DFT results

α-aluminum oxide, Pt_Al, charge -2, spin 1/2, about C1 symmetry, nucleus: O with 4 Al at 1.86 to 2.01 Å, 2.9 Å from the atom with the most spin / HSE06 (remark: this charge is never the stable one) / p-projected spin magnetization within the atom's PAW sphere: 0.015 electrons
β-Si3N4(0001) with NH2 and NH coverages of 6.0 and 6.0 nm⁻², etch step (*N)2(*NH)SiCl + HF(g) + H2O(g) → (*N)2(*NH)SiF + HCl(g) + H2O(g) (HF replacing Cl, with H2O as the proton's relay), A_cell = 1.50 nm² / HSE06-D3(BJ)//r2SCAN+rVV10 (remark: not checked against measurements) / E_coads (both molecules before reaction, negative when bound): -1.33 eV
amorphous phase of TiSi2O6, one Ar atom / r2SCAN+rVV10 (remark: not checked against measurements; a learned potential made the glass; in some cells counted from a lower form of the glass) / overall diffusion barrier along the optimal minimum-energy path (MEP) through the glass, referenced to the lowest-energy site (5-cell median): 1.49 eV / diffusion barrier including zero-point energy, from the lowest-energy site to the top of the easiest path through the glass (median over 5 cells): 1.50 eV
short-circuited Mo(110)/Hf0.5Zr0.5O2(001)/Mo(110) capacitor with a polar Pca2_1 film, 8 cation planes thick, ordered alloy, bcc Mo strained to fit the film, abrupt single-domain model, polarization counted from cubic fluorite, with Ti in place of the metal of the electrode's first plane at its top interface, at the top electrode / RPBE on r2SCAN+rVV10 geometries (remark: the same calculation in r2SCAN+rVV10 missed its lab check; a band edge is near the Fermi level in r2SCAN+rVV10, so carriers may spill into the film; electrons in the film probably pin an interface's barrier; includes any change in the interface's bonding) / ΔΦ_B for electrons (P away from electrode − P toward electrode): 0.65 eV
oxygen vacancy in amorphous In–Sc–O (In:Sc = 5:1), mean value over the sites / HSE06 + transition-state theory with r2SCAN prefactors (remark: a learned potential made the glass; not checked against measurements) / log10 vacancy hopping rate [s⁻¹], lowest-E_a jump, charge +2, 100 °C: 4.7 / log10 vacancy hopping rate [s⁻¹], lowest-E_a jump, charge +2, 250 °C: 7.1 / log10 vacancy hopping rate [s⁻¹], lowest-E_a jump, charge +2, 400 °C: 8.4
Al atom inserted into amorphous GeS2, E_F = (E_VBM + E_CBM)/2 / HSE06 on r2SCAN geometries (remark: not checked against measurements; a learned potential made the glass; the cell was lower at charge 0, which isn't counted; the guest binds to a flaw of the glass in some cells) / ground-state charge state: 1 e
amorphous In-Ga-Zn-O (In:Ga:Zn = 2:3:1), O atom (bonded to 2 Ga at 1.84 Å), defect-free, melt-quenched sample 7 / r²SCAN (remark: such values missed their lab check; a learned potential made the glass) / ¹⁷O NMR quadrupolar coupling parameter C_Q: 4.97 MHz / asymmetry parameter of the nuclear quadrupole interaction: 0.68
transition state for the gas-phase protolysis reaction Pt(CH3)2(CO)2 + N2H4 → Pt(NH2NH)(CH3)(CO)2 + CH4, along the singlet reaction coordinate / ωB97X-D3(BJ) / d(Pt–C) of the breaking bond: 2.60 Å / MBO of the breaking Pt–C bond: 0.40 / d(H–N) of the breaking bond: 1.22 Å / MBO of the breaking H–N bond: 0.45 / Pt-N distance (forming bond): 2.15 Å / forming-bond Pt-N Mayer BO: 0.45
amorphous In-Zn-O with In:Zn = 5:1, O atom (bonded to 1 In and 3 Zn; 2.61 Å from the defect) at an O vacancy holding one H (charge -1; as H on metal; the missing O was bonded to 3 In; nearest metals In at 1.9 Å, In at 2.0 Å, In at 3.4 Å, In at 3.5 Å and Zn at 3.5 Å) / HSE06 on r2SCAN geometries (remark: such values missed their lab check; a learned potential made the glass; it may ionize in a larger cell; metals trap two of the electrons, and in HSE06 such forms are almost never as stable as charge +1) / ¹⁷O NMR quadrupolar coupling parameter C_Q: -2.65 MHz
amorphous In-Ga-Zn-O (In:Ga:Zn = 1:1:4), Zn atom (bonded to 4 O; 3.51 Å from the defect) at interstitial H (charge -1; as a hydroxyl; nearest metals Zn at 2.5 Å, In at 2.6 Å, Zn at 2.9 Å, In at 2.9 Å and Zn at 3.4 Å) / r²SCAN (remark: not checked against measurements; a learned potential made the glass; metals trap two of the electrons, and in HSE06 such forms are almost never as stable as charge +1; includes a lasting rearrangement of the glass; without the cell's charged background, about 0.2 eV higher per unit of positive charge; with the core hole its sign may differ) / ΔE_B(Zn 1s, initial state) with respect to the pristine-film Zn average: 0.05 eV / initial-state ΔBE(Zn 1s) vs. the same atom without the defect: 0.05 eV
clean NiSi(010) (Pnma setting, b the shortest axis), Ti atom (bonded to 4 O, and to Si of the surface) of intact adsorbed Ti(OiPr)4, adsorbed at an areal density of 0.44/nm² / r2SCAN on r2SCAN+rVV10 geometries (remark: the thin slab distorts; the surface is metastable, as it has a lower form; partly dissociated, with a bond stretched by over 18%) / ground-state Bader charge of Ti: 1.98 e / Bader atomic charge q(Ti) in the core-hole final state, hole charge counted: 1.60 e / gain in QTAIM electron population of the adsorbate due to the core hole (exaggerates the charge transfer): 1.23
AlN(10-10) passivated with one NH2 group on every outermost Al and one H atom on every outermost N, band of the N-H stretch of NH bonded to three Al (one mode per cell) at the reacting site after the step N-H* + N-Hf(NH2)3* → (N)2Hf(NH2)2* + NH3 (earlier: HfCl4 binds at N-H and loses Cl as HCl, then NH3 replaces the grafted group's Cl with NH2, releasing HCl (three times)), 0.9 nm² per periodic cell / PBEsol (remark: not checked against measurements; the product may have lower forms) / integrated IR absorption intensity per cell, polarised along the surface normal: 9.3 km/mol